OH-terminated amorphous SiO2 (4.1 OH nm⁻²), isopropoxodimethylaluminium adsorbed on a full inhibitor layer of (dimethylamino)trimethylsilane (bound by SiMe3(NMe2) + H* → SiC3H9* + C2H7N; 2.8 per nm²), 1.45 nm² periodic slab, gas held at 10 Pa
functional: transition-state theory on rev-vdW-DF2//r²SCAN+rVV10
remark: not checked against measurements; one patch of a glass that a learned potential made; the slab has a lower form; with estimated vibrations
log10 of the equilibrium fractional coverage by the intact molecule at 250 °C, ignoring reactions: -9.3

amorphous TiO2 with 4.1 OH per nm², ethanol adsorbed, 1.46 nm² cell, gas at 10 Pa
functional: transition-state theory on HSE06-D3(BJ)//r²SCAN+rVV10
remark: not checked against measurements; one patch of a glass that a learned potential made
log10 of the equilibrium fractional coverage by the intact molecule at 250 °C, ignoring reactions: -2.8